r2SCAN+rVV10 predicts that rhombohedral KNN (space group R3) has a magnetization M of 0.00 μB per atom.
r2SCAN+U predicts that triclinic In3CrO6 (space group P1) has a magnetization M of 0.30 μB per atom.
rev-vdW-DF2 predicts that monoclinic SiHCl (space group P21/m) has a magnetization M of 0.00 μB per atom.
DFT (r2SCAN) gives Cs2CaSnH6 (space group Amm2) a magnetization M of 0.00 μB per atom.
DFT (r2SCAN) gives Y2C2S (space group C2/m) a magnetization M of 0.00 μB per atom.
r2SCAN+rVV10 predicts that In2O2IBr (space group Pmm2) has a magnetization M of 0.00 μB per atom.
hybrid DFT (HSE06) gives cubic Sr2ZnTeO6 (space group Fm-3m) a magnetization M of 0.00 μB per atom.
hybrid DFT (HSE06) predicts that tetragonal Ca2BeN2 (space group I4/mmm) has a magnetization M of 0.00 μB per atom.
DFT (PBE) predicts that tetragonal NaIn2Sn (space group P4/mmm) has a magnetization M of 0.00 μB per atom.
DFT (r2SCAN) predicts that CuTlIn3 (space group P4/nmm) has a magnetization M of 0.00 μB per atom.
r2SCAN+D4 gives monoclinic BiThO3(IO3) (space group Pc) a magnetization M of 0.00 μB per atom.
DFT (PBE) predicts that cubic ZrNi3B (space group Pm-3m) has a magnetization M of 0.00 μB per atom.
r2SCAN+rVV10 predicts that rhombohedral ScBr3Cl6 (space group R-3) has a magnetization M of 0.00 μB per atom.
DFT (r2SCAN) gives PbMgTeO6 (space group P312) a magnetization M of 0.00 μB per atom.
DFT (r2SCAN) gives cubic OsIrP (space group F-43m) a magnetization M of 0.00 μB per atom.
DFT (r2SCAN) gives Sr7ClF13 (space group P3) a magnetization M of 0.00 μB per atom.